DFT results

Sn4SeS3C4N4F4 (Pm) by optPBE-vdW -> formation energy -0.72 eV/atom
Y3SbO6 (R-3) by HSE06 -> calculated VBM–CBM gap 3.12 eV
Ba3Au2Ge4(110) (C2/m), 8.3 Å slab by r2SCAN -> density of states within about 0.2 eV of the Fermi energy 0.558 states/eV per atom
Sn4Ge6S2Te7Se (Pm) by optB86b-vdW -> optical transition energy (median) 1.671 eV, energy relative to the composition-weighted average of Sn2Ge3SSe4 and Sn2Ge3STe4 in their R3m forms 6.670 meV atom⁻¹
Pt2Ag3(10-11) (R-3m), 4.8 Å slab by HSE06 -> density of states within about 0.2 eV of the Fermi energy 0.329 states/eV per atom
Y5RuAg4, (101) thin film, approximately 10 Å thick, indexed in the unit cell of the ordered structure by r2SCAN -> density of states within about 0.2 eV of the Fermi energy 0.730 states/eV per atom
Re2Pd5Cu (I4/mmm) by r2SCAN -> density of states within about 0.4 eV of the Fermi energy 0.858 states/eV per atom, spin polarisation in the vicinity of the Fermi level 2.96 %, highest spin magnetic moment among all atomic sites 2.159 μB
ScAlGe (I4/mmm) by OFR2 -> cell volume per atom 17.6 Å³ per atom
silicon(IV) oxide (SiO2) (C2/c), Br_O (site 1 of 3), 8.33% Br doping by PBEsol -> calculated widest band gap in the vicinity of the Fermi level 2.619 eV, calculated ε(lowest unoccupied) − ε(highest occupied) 0.879 eV; vs observed: undoped SiO2 (amorphous, fused silica): band gap 8.9 eV
TiNiAl5 (P4/mmm) by HSE06 -> calculated VBM–CBM gap 0.00 eV
BaPt3(10-10) (R-3m), 5.2 Å slab by PET-OMat-S (machine-learned potential) -> surface energy γ 1.14 J/m^2
Mg2TiAu3(101) (P4/mmm), 12.1 Å slab by LDA (remark: doubtful: it includes the strain energy of another functional's geometry) -> surface energy γ 1.86 J/m^2
ScAuAg, (100) thin film, ca. 9 Å thick, outermost silver exchanged for copper by HSE06 -> work function Φ 3.82 eV
RuCo2Al3(110) (P4/mmm), 4.1 Å slab by HSE06 -> calculated VBM–CBM gap 0.00 eV
Y2NiAl8 (P4/mmm), neutral Al-on-Y antisite, 33-atom cell by r²SCAN+SOC -> density of states within about 0.4 eV of the Fermi energy 0.317 states/eV per atom
CaRh2B2 (Fddd), neutral V_B, 30-atom simulation cell, with respect to the elemental phases by PET-OMAD-S (machine-learned potential) -> formation enthalpy 1.56 eV
GeSb4STe6 (P-3m1), Ti_Sb (next to 6 Te), substitution level 1/16 by HSE06 (remark: doubtful: it includes the strain energy of another functional's geometry) -> substitutional energy -1.94 eV
ordered Sn0.25Ge0.75 (P-6m2) by r2SCAN -> cell length a 4.175 Å, lattice parameter c 27.40 Å
4Hb-tantalum disulphide, Gd_Ta (site 2 of 2), 25% Gd doping by rVV10 -> cell length a 3.476 Å, lattice parameter c 23.91 Å, ⟨d_NN⟩ (dopant site, 6-fold coordination) 2.703 Å, relative change in volume per atom 5.376 %
Zr3VTe8 (R-3m), two-dimensional crystal, 2-layer stack by HSE06+D3(BJ) -> density of states within about 0.2 eV of the Fermi energy 0.182 states/eV per atom, spin polarisation in the vicinity of the Fermi level 18.45 %, highest spin magnetic moment among all atomic sites 2.039 μB
VPt3Se8 (P2/m), neutral Se-on-Pt antisite (site 2 of 3), 24-atom cell by rVV10 -> density of states within about 0.4 eV of the Fermi energy 0.402 states/eV per atom, spin polarisation in the vicinity of the Fermi level 37.56 %, total spin magnetic moment of the cell 2.816 μB, highest spin magnetic moment among all atomic sites 1.484 μB
ZrFe4SiGe (Cmmm) by HSE06 -> calculated VBM–CBM gap 0.00 eV
SrLa5In6 (Immm) by HSEsol -> density of states within about 0.4 eV of the Fermi energy 0.521 states/eV per atom
Cs2Pb2STe2 (C2/m) by r2SCAN -> formation energy -0.88 eV/atom